First-principles data

When Y$_2$CuGa (space group Fm$\bar{3}$m) is calculated with r²SCAN, the electronic MFP λ$_e$ (T = 300 K) is 4.260 nm.